DFT results

Task: estimate the B2GP-PLYP-D3(BJ)//ωB97X-D3(BJ) result for gaseous FeOBr2 (name: dibromooxoiron) (remark: not checked against measurements; spin-contaminated).
Answer: vertical ionization energy 10.42 eV, adiabatic IE with rearrangement upon ionization 8.90 eV, vertical electron affinity 3.72 eV and adiabatic electron affinity EA_ad 4.62 eV

Q: What does r2SCAN meta-GGA give for V_Zr-V_Si divacancy in ZrSi (Cmcm, orthorhombic) (remark: this method missed its lab check on diffusion in compounds)?
A: The migration barrier along the a axis is 2.06 eV, the diffusion activation energy Q along the a axis, defect formation plus migration, stoichiometric composition at 300 °C is 5.95 eV, the migration barrier along c is 2.06 eV and the activation energy for diffusion along c (formation + migration), stoichiometric crystal at 300 °C is 5.95 eV.

Task: estimate the optB88-vdW//rev-vdW-DF2 result for NCCN(ads) on Rh(111) (remark: the same calculation in rev-vdW-DF2 missed its lab check).
Answer: formation energy relative to NH3(g), CH4(g) and H2(g) 4.94 eV

Q: What does ωB97M-V/SMD//B3LYP-D4 give for the first transition state in the aqueous cleavage of the Si-N bond of Si(NHSiH3)2(OH)-NHSiH3 (a cluster model of silicon nitride) by NH2OH (by its O) (3 further explicit waters, etchant at 1 mol/L, associative path; at this point: Si-O forms)?
A: The Wiberg bond order between the central Si and the leaving N is 0.72, the intrinsic atomic orbital (IAO) charge on the Si center is 1.75 e, the IAO partial charge of the leaving nitrogen atom is -1.18 e and the WBI(Si–O, forming) is 0.17.

Q: What does HSE06 ΔSCF on r²SCAN geometries give for a Ga atom (with a share of the trapped electrons; neighbours O at 1.86, 1.94 and 1.95 Å; nearest metal Ga at 2.53 Å; 1.42 Å from the defect) at an O vacancy holding one H (charge -1; as H on metal; the missing O was bonded to 3 Ga; nearest metals Ga at 1.4 Å, Ga at 1.6 Å, Ga at 2.2 Å, Ga at 3.4 Å and Zn at 3.4 Å) in amorphous Ga-Zn oxide (Ga:Zn = 2:1) (remark: not checked against measurements; a learned potential made the glass; metals trap two of the electrons, and in HSE06 such forms are almost never as stable as charge +1; without the cell's charged background, about 0.2 eV higher per unit of positive charge)?
A: The Ga 2p core-level binding energy shift relative to the Ga average in the defect-free film is -0.53 eV.

Task: estimate the a collision-limit estimate on ωB97M-V//PBE0-D3(BJ) result for the gas-phase reaction Lu(NEtMe)3 → Lu(NEtMe)2 + NEtMe (remark: not checked against measurements).
Answer: common logarithm of an upper bound on the high-pressure-limit rate constant in s⁻¹ at 200 °C -18.1, common logarithm of an upper bound on the high-pressure-limit rate constant in s⁻¹ at 300 °C -11.3 and common logarithm of an upper bound on the high-pressure-limit rate constant in s⁻¹ at 400 °C -6.5

Q: What does optB88-vdW//rev-vdW-DF2 give for the reaction CH3CH2I* → CH2CH2I* + H* on Mo(110) precovered with 2.7 CH2CHCH2 per nm² (1.12 nm² cell) (remark: not checked against measurements)?
A: The energy change of the surface reaction, each species adsorbed on its own is 0.09 eV.

Task: estimate the r²SCAN ΔSCF on r²SCAN+rVV10 geometries result for a Cl atom (bonded to 3 Ir of the surface) of reacted SnCl4 (split into Cl3Sn (on Ir) and Cl (on Ir)) on clean Ir(111) (surface concentration Γ = 0.98 nm⁻²) (remark: its lab check passed, but had no case like this; other products may be lower).
Answer: Cl 2p3/2 core-level binding energy (CLBE, Fermi-level reference, aligned to one measured peak) 198.72 eV

Task: estimate the CCSD(T)//ωB97X-D3(BJ) result for the gas-phase dissociative ionization e⁻ + ZnEt(OEt) → Zn(OEt)⁺ + C2H5 + 2 e⁻ (remark: not checked against measurements).
Answer: thermochemical threshold at 0 K 11.17 eV

Q: What does ωB97X-D3(BJ) give for the product complex of the gas-phase protolysis Ru(EtCp)2 + HCl → Ru(EtCp)Cl + EtCpH (singlet; EtCpH: 1-ethylcyclopentadiene)?
A: The distance between the Ru and C atoms whose bond is broken in the reaction is 2.11 angstrom, the Ru–C Mayer BO (bond cleaved in the reaction) is 2.33, the distance between the H and Cl atoms whose bond is broken in the reaction is 2.45 angstrom, the H–Cl Mayer BO (bond cleaved in the reaction) is 0.00, the Ru-Cl bond distance (bond that forms during the reaction) is 2.41 angstrom and the Ru–Cl Mayer BO (bond made in the reaction) is 0.75.

Q: What does HSE06-D3(BJ)//r²SCAN+rVV10 give for the etch step (*O)2(*S)SiF + HF(g) + H2O(g) → (*O)(*S)SiF2 + *OH + H2O(g) (HF breaking the Si-O back bond, with H2O as the proton's relay; S in place of one of the site's O neighbours) on hydroxylated α-cristobalite SiO2(101) with 4.9 single silanols per nm² (1.63 nm² slab cell) (remark: not checked against measurements; a better way to the gas may need less)?
A: The product desorption energy is 0.37 eV.

Q: What does HSE06 on r²SCAN geometries give for a Ga atom (bonded to 4 O at 1.86 to 1.90 Å) in amorphous InGaZnO_x (In/Ga/Zn molar ratio 1/3/2) (quenched sample no. 2, free of defects) (remark: such values missed their lab check; a learned potential made the glass)?
A: The nuclear quadrupole coupling constant C_Q of ⁷¹Ga is -17.6 MHz.

Q: What does optB88-vdW//r²SCAN+rVV10 give for the reaction [C4H9O3P]H* + HfI4 → [C4H9O3P]HfI3* + HI at a full inhibitor layer of butylphosphonic acid (bound by BuPO3H2 + OH* → PC4H10O3* + H2O; 3.3 per nm²), less one molecule per cell, on OH-terminated amorphous HfO2 (6.7 OH nm⁻²) (in-plane cell area 1.19 nm²) (remark: not checked against measurements; one patch of a glass that a learned potential made)?
A: The energy of the transition state with respect to the separated reactants is -0.66 eV, the transition-state energy relative to the adsorbed state is 0.89 eV, the final-state energy with products adsorbed, relative to reactants at infinite separation is -2.03 eV and the ΔE_rxn (separated reactants → separated products) is -1.23 eV.

Task: estimate the HSE06 on r²SCAN geometries result for an O atom (bonded to 1 In, 1 Ga and 2 Zn; 3.55 Å from the defect) at interstitial H (charge +1; as a hydroxyl; nearest metals Ga at 2.4 Å, In at 2.6 Å, In at 2.6 Å, Zn at 2.7 Å and Zn at 2.9 Å) in amorphous In-Ga-Zn oxide (In:Ga:Zn = 1:3:6) (remark: such values missed their lab check; a learned potential made the glass).
Answer: electric quadrupole coupling constant C_Q of the O-17 nucleus -2.68 MHz

Task: estimate the ωB97X-D3(BJ) result for gaseous CuCp(CNMe) (name: (cyclopentadienyl)(methyl isocyanide)copper).
Answer: ZPVE 3.580 eV

Task: estimate the PBEsol on HSE06 geometries result for a nitrogen vacancy paired with phosphorus substituting for silicon in beta-Si3N4 (charge +1, spin 1/2, on the N site with 3 Si at a mean 1.74 Å, about C1 symmetry, nucleus: Si with 3 N at 1.72 to 1.75 Å, 3.1 Å from the atom with the most spin) (remark: this charge is never the stable one; the isotropic part lacks core polarization).
Answer: isotropic hyperfine constant a(²⁹Si) -138 MHz and ²⁹Si anisotropic hyperfine parameter b (with A∥ = a + 2b) -12.8 MHz

Q: What does HSE06-D3(BJ)//r²SCAN+rVV10 give for the reaction O-[C5H13O2Si]* + Hf(NMe2)4 → O-Hf(NMe2)3* + [C5H13O2Si]NMe2 (Hf(NMe2)4 = tetrakis(dimethylamido)hafnium) at a full inhibitor layer of trimethoxy(propyl)silane (bound by Si(nPr)(OMe)3 + H* → SiC5H13O2* + CH4O; 1.6 per nm²), less one molecule per cell, on OH-terminated amorphous Ta2O5 (4.7 OH nm⁻²) (in-plane cell area 1.27 nm²) (remark: not checked against measurements; one patch of a glass that a learned potential made; other bonds change too; the slab has a lower form)?
A: The final-state energy with products adsorbed, relative to reactants at infinite separation is 0.03 eV and the ΔE_rxn (separated reactants → separated products) is -1.45 eV.

Task: estimate the LAK ΔSCF on r²SCAN geometries result for a Ga atom (with a share of the trapped electrons; neighbours O at 1.89, 1.90 and 2.03 Å; nearest metal In at 2.71 Å; 2.91 Å from the defect) at an O vacancy holding one H (charge -1; as H on metal; the missing O was bonded to 2 Ga and 1 Zn; nearest metals Zn at 1.7 Å, Ga at 1.7 Å, Ga at 2.9 Å, Ga at 3.5 Å and In at 3.8 Å) in InGaZnO4 (amorphous, low density, 4.75 g/cm³) (remark: not checked against measurements; a learned potential made the glass; metals trap two of the electrons, and in HSE06 such forms are almost never as stable as charge +1; without the cell's charged background, about 0.2 eV higher per unit of positive charge).
Answer: Ga 2p core-level binding energy shift relative to the Ga average in the defect-free film -0.66 eV

Q: What does r2SCAN meta-GGA give for indium substituting for silicon in 4H-SiC (most favourable atomic arrangement for each defect charge) (remark: not checked against measurements)?
A: The relaxation volume ΔV_rel of the 0 charge state is 10.4 Å^3, the slope of the defect formation energy versus biaxial strain in the (001) plane (tensile positive) for charge state 0 is -236 meV/%, the dE_f/dε for uniaxial stress ∥ [100] (ε > 0 in tension, q = 0, min. over orientations) is -140 meV/% and the strain derivative of the defect formation energy for uniaxial stress along [100] (tensile strain positive), charge state 0, maximum over defect orientations is -71 meV/%.

Q: What does B2GP-PLYP-D3(BJ)//ωB97X-D3(BJ) give for dissociative ionization of gaseous CF3CH2CH3 into CF3CH2CH2 + H⁺ + 2 e⁻ by electron impact (parent molecule: 1,1,1-trifluoropropane) (remark: this method's mean absolute error is over its lab check's limit)?
A: The thermochemical threshold at 0 K is 17.84 eV.

Task: estimate the r²SCAN+rVV10 result for the reaction NH2* + H* → NH3(g) (recombinative desorption) at two neighbouring top atoms (Ga-NH2 and Ga-H) on H-passivated In0.25Ga0.75N(0001), except at the reaction site (3/4 ML H, 1.11 nm² supercell) (remark: one random arrangement of the alloy).
Answer: zero-point correction to the activation barrier -0.06 eV and zero-point vibrational energy (ZPVE) correction to the reaction energy for forming the separated products -0.01 eV

Task: estimate the rev-vdW-DF2 on r²SCAN+rVV10 geometries result for the reaction Si-O + HCl → Si-Cl + H-O of one molecule with one Si-O bond in P-doped silica glass (PSG, atomic P/Si = 1/8, Si32P4O74 supercell) (attack at the Si of one SiO4 unit, 1.63 Å bond picked for low final-state energy, leaving O shared by 2 Si with a bridging angle of 137°) (remark: not checked against measurements; the glass is a bond-switching model; the starting state may be no true minimum).
Answer: energy of the molecular precursor state relative to the gas-phase molecule plus the empty glass -0.39 eV

Q: What does r²SCAN+rVV10 give for (Zn, Ta)-codoped w-GaN with Zn on 16.7% and Ta on 8.33% of cation sites (no applied stress, one quasirandom Ga36Zn8Ta4N48 supercell, single-domain homogeneous reversal by way of the h-BN-type structure) (remark: not checked against measurements)?
A: The energy barrier to polarisation reversal, ΔEb is 372.1 meV per formula unit, the relative energy of the reversed state (initial state = 0, dopants not redistributed) is 1.5 meV per formula unit and the spontaneous polarisation along c, taken as half the switched charge is 131.4 μC cm⁻².

Task: estimate the optB88-vdW//rev-vdW-DF2 result for the reaction Hacac* → acac* + H* on Al/Ir-terminated IrAl(110) (Hacac: acetylacetone (enol), acac: acetylacetonate) (remark: the same calculation in rev-vdW-DF2 missed its lab check).
Answer: activation barrier relative to the adsorbed reactant 0.39 eV and ETS − E(gas-phase reactant) -1.14 eV